atomic N on the Si-terminated tetragonal WSi2(112) surface, the most weakly bound atom of an adsorbed layer of 9.7 N atoms/nm² (8 per cell), with the others left on the surface, most stable site by rev-vdW-DF2 (remark: the layer reconstructs the surface, and other reconstructions may be lower; metastable, as a structure with one of the layer's atoms under the surface lies lower) => lowest of the three N normal-mode frequencies in a rigid host 332 1/cm, frequency ν of the second stiffest of the three localized N modes with the host held fixed 479 1/cm, frequency ν of the stiffest of the three localized N modes with the host held fixed 862 1/cm